Calculated properties

* zirconium dioxide (space group P4_2/nmc), -2.4% biaxial strain in the (001) plane: GW (G0W0 from PBE) computed direct band gap 5.859 eV [lab value: ZrO2 (tetragonal, P42/nmc): smallest direct gap = 5.87 eV (film, nanostructure, 5 nm layers in Al2O3 nanolaminate, Al2O3 absorption subtracted, optical transmission and reflection)]
* CsPbI3 (space group P4/mbm): DFT (r2SCAN) computed direct band gap 1.667 eV